DFT results

PBEsol on HSE06 geometries predicts that the Ti_Si-O_i associate in 4H-SiC (P6_3mc) (4H polytype, charge +1, spin 1/2, on the quasi-cubic site of Si, about Cs symmetry, nucleus: Si with 4 C at 1.84 to 1.88 Å, 1.84 Å from the atom with the most spin, mean of 2 alike) has a local spin population from Voronoi analysis of 0.007 electrons. r2SCAN on HSE06 geometries predicts that B on Si's site next to F on O's site in HfSiO4 (I41/amd) (charge +1, spin 1/2, about Cs symmetry, nucleus: Si with 4 O at 1.62 to 1.63 Å, 3.2 Å from the atom with the most spin) has a local spin population from Voronoi analysis of -0.001 electrons. DD-PBE0 on HSE06 geometries predicts that Ta on Hf's site next to Y on Hf's site in monoclinic HfO2 (P21/c) (charge -1, spin 1/2, about C1 symmetry, nucleus: Hf with 7 O at 2.06 to 2.25 Å, 3.43 Å from the atom with the most spin) has a local spin population from Voronoi analysis of 0.009 electrons. r2SCAN on HSE06 geometries predicts that Hf on Ge's site next to Hf on Ge's site in alpha-quartz GeO2 (P3121) (charge +1, spin 1/2, about C1 symmetry, nucleus: Hf with 5 O at 1.92 to 2.28 Å, part of the defect, 2.13 Å from the atom with the most spin) (remark: a lower, rearranged state exists) has a local spin population from Voronoi analysis of -0.023 electrons.